We ran r2SCAN meta-GGA on interstitial He (Heᵢ) in Lu₂ReAl₃ in P6₃/mmc, No. 194 and found that its ΔM_tot of the cell on adding one He atom is 0.00 μB. When interstitial He (Heᵢ) in ZrAs₂O₇ in P2₁/c, No. 14 is calculated with r2SCAN meta-GGA, the ΔM_tot of the cell on adding one He atom is 0.00 μB. We ran r2SCAN meta-GGA on interstitial He (Heᵢ) in SrNi₇Al₈ in R3m, No. 160 and found that its ΔM_tot of the cell on adding one He atom is 0.00 μB. We ran r2SCAN meta-GGA on interstitial He (Heᵢ) in Lu₂OsAl₃ in R3̄m, No. 166 and found that its ΔM_tot of the cell on adding one He atom is 0.00 μB. We ran SCAN on interstitial He (Heᵢ) in LuPaO₄ in C2/m, No. 12 and found that its ΔM_tot of the cell on adding one He atom is 0.00 μB. We ran r2SCAN meta-GGA on interstitial He in Zr3SiC in Cmcm and found that its ΔM_tot of the cell on adding one He atom is 0.00 μB. When interstitial He (Heᵢ) in Y₂ScSiC in Cmcm, No. 63 is calculated with r2SCAN meta-GGA, the ΔM_tot of the cell on adding one He atom is 0.68 μB. When interstitial He (Heᵢ) in Zr₅Sn₃C in P6₃/mcm, No. 193 is calculated with r2SCAN meta-GGA, the ΔM_tot of the cell on adding one He atom is 0.00 μB. When interstitial He in Ta2PdAl3 in P63/mmc is calculated with r2SCAN meta-GGA, the ΔM_tot of the cell on adding one He atom is 0.00 μB. We ran r2SCAN meta-GGA on interstitial He (Heᵢ) in Sr₂ZnO₃ in Immm, No. 71 and found that its ΔM_tot of the cell on adding one He atom is 0.00 μB. When interstitial He (Heᵢ) in Y₂WC₂ in C2/c, No. 15 is calculated with r2SCAN meta-GGA, the ΔM_tot of the cell on adding one He atom is 0.00 μB. When interstitial He (Heᵢ) in CaNi₇Al₈ in R3m, No. 160 is calculated with r2SCAN meta-GGA, the ΔM_tot of the cell on adding one He atom is 0.00 μB. We ran SCAN on interstitial He (Heᵢ) in MgZnO₂ in Cmmm, No. 65 and found that its ΔM_tot of the cell on adding one He atom is 0.00 μB. When interstitial He (Heᵢ) in pyrochlore La₂Hf₂O₇ is calculated with r2SCAN meta-GGA, the ΔM_tot of the cell on adding one He atom is 0.00 μB. We ran r2SCAN meta-GGA on interstitial He (Heᵢ) in Ir₄Cu₂Ga₉ in P31m, No. 157 and found that its ΔM_tot of the cell on adding one He atom is 0.00 μB. When interstitial He in SrTi2Ta4N10 in Cm is calculated with r2SCAN meta-GGA, the ΔM_tot of the cell on adding one He atom is 0.00 μB. We ran r2SCAN meta-GGA on interstitial He (Heᵢ) in Sc₅Pd₉ZnSn₄ in I4̄, No. 82 and found that its ΔM_tot of the cell on adding one He atom is 0.00 μB. We ran r2SCAN meta-GGA on interstitial He (Heᵢ) in Sr₂EuBiO₆ in P2₁/c, No. 14 and found that its ΔM_tot of the cell on adding one He atom is 0.00 μB. We ran r2SCAN meta-GGA on interstitial He in ThCu4Au in F-43m and found that its ΔM_tot of the cell on adding one He atom is 0.00 μB. We ran r2SCAN meta-GGA on interstitial He (Heᵢ) in CuTa₂O₆ in P1, No. 1 and found that its ΔM_tot of the cell on adding one He atom is 0.00 μB. We ran r2SCAN meta-GGA on interstitial He (Heᵢ) in Gd₂Si₂O₇ in C2/m, No. 12 and found that its ΔM_tot of the cell on adding one He atom is 0.00 μB. When interstitial He (Heᵢ) in delta-Ni₂Al₃ is calculated with r2SCAN meta-GGA, the ΔM_tot of the cell on adding one He atom is 0.00 μB. When interstitial He (Heᵢ) in CaPa₂HfO₈ in P4̄2m, No. 111 is calculated with r2SCAN meta-GGA, the ΔM_tot of the cell on adding one He atom is 0.00 μB. When interstitial He (Heᵢ) in Ba₂Zr₇O₁₆ in P6₃/m, No. 176 is calculated with r2SCAN meta-GGA, the ΔM_tot of the cell on adding one He atom is 0.00 μB. We ran r2SCAN meta-GGA on interstitial He in Mg4Rh6PtAs6 in Im-3m and found that its ΔM_tot of the cell on adding one He atom is 0.00 μB. We ran r2SCAN meta-GGA on interstitial He (Heᵢ) in Zr₂TiN₃ in Immm, No. 71 and found that its ΔM_tot of the cell on adding one He atom is 0.00 μB. We ran r2SCAN meta-GGA on interstitial He (Heᵢ) in Na₃Lu₄YAg₂O₁₀ in R3̄m, No. 166 and found that its ΔM_tot of the cell on adding one He atom is 0.00 μB. When interstitial He (Heᵢ) in Y₂Pt₅Ga₄ in Pnnm, No. 58 is calculated with r2SCAN meta-GGA, the ΔM_tot of the cell on adding one He atom is 0.00 μB. When interstitial He in Hf5Ti2N8 in C2/m is calculated with r2SCAN meta-GGA, the ΔM_tot of the cell on adding one He atom is 0.00 μB.